According to DFT (PBEsol), a neutral Pt-on-Mn antisite (site 2 of 2) in Mn3PtN (space group P-4m2) (40-atom cell) has a density of states within about 0.4 eV of the Fermi level of 0.774 states/eV per atom, a spin polarisation near the Fermi level of -3.25 %, a net spin moment of the cell of 2.834 μB and a largest spin moment on one atom of 2.638 μB. At the hybrid DFT (HSE06) level, TiVCrMn (space group P4mm) shows a density of states within about 0.4 eV of the Fermi level of 0.820 states/eV per atom. At the DFT (PBEsol) level, YSc$_{4}$Pd$_{5}$ (space group P4/mmm) shows a density of states within about 0.4 eV of the Fermi level of 0.685 states/eV per atom. According to DFT (LDA), neutral antisite bismuth on the phosphorus sublattice in Ti$_{2}$PBi (space group P6$_{3}$/mmc) (32-atom cell) has a density of states within about 0.4 eV of the Fermi level of 0.558 states/eV per atom. At the DFT (PBEsol) level, neutral antisite hafnium on the indium sublattice in Hf$_{4}$ZnInN$_{2}$ (space group P$\bar{6}$m2) (32-atom cell) shows a density of states within about 0.4 eV of the Fermi level of 0.450 states/eV per atom. At the DFT (LDA) level, a neutral vacancy on the bismuth sublattice (site 3 of 3) in Ba$_{2}$CaPd$_{3}$Bi$_{4}$ (space group P$\bar{4}$m2) (30-atom cell) shows a density of states within about 0.4 eV of the Fermi level of 0.489 states/eV per atom. At the DFT (r2SCAN) level, MgLa$_{2}$Ni$_{3}$Sb$_{4}$ (space group P$\bar{4}$m2) shows a density of states within about 0.4 eV of the Fermi level of 0.353 states/eV per atom. At the hybrid DFT (HSE06) level, neutral antisite zinc on the copper sublattice (13-fold site) in TaCu$_{3}$Zn$_{2}$ (space group P4/mmm) (24-atom cell) shows a density of states within about 0.4 eV of the Fermi level of 0.301 states/eV per atom. At the DFT (PBEsol) level, neutral antisite gallium on the platinum sublattice in BaPtGa$_{3}$ (space group I4mm) (25-atom cell) shows a density of states within about 0.4 eV of the Fermi level of 0.470 states/eV per atom. According to optB88-vdW, silicon on the carbon site (next to 3 Ta and 3 Zr) in Zr$_{2}$Ta$_{2}$WC$_{5}$ (space group C2/m) (1 in 15) has a density of states within about 0.4 eV of the Fermi level of 0.284 states/eV per atom. According to BLYP, Ta4CoP (space group P4/mcc) has a density of states within about 0.4 eV of the Fermi level of 0.755 states/eV per atom. According to hybrid DFT (HSE06), MnFeZrSi2 (space group I-4m2, No. 119) has a density of states within about 0.4 eV of the Fermi level of 0.289 states/eV per atom, a spin polarisation near the Fermi level of -12.21 % and a largest spin moment on one atom of 3.433 μB. According to DFT (PBEsol), Sn4Sb2TeSe (space group Fmm2) has a density of states within about 0.4 eV of the Fermi level of 0.446 states/eV per atom. According to HLE17, PdAgF4 (space group P21/c) (remark: doubtful: a missing or small moment may come from starting with too little spin, or none) has a density of states within about 0.4 eV of the Fermi level of 0.362 states/eV per atom. At the HSE12s level, neutral antisite tantalum on the hafnium sublattice in Hf$_{2}$Ta$_{2}$C$_{3}$ (space group P$\bar{1}$) (35-atom cell) shows a density of states within about 0.4 eV of the Fermi level of 0.244 states/eV per atom. According to DFT (PBEsol), W$_{2}$Pt$_{2}$AgAu (space group Imma) has a density of states within about 0.4 eV of the Fermi level of 0.418 states/eV per atom and an energy of mixing from WPtAg and WPtAu in the P4/nmm structure of -12.74 meV/atom.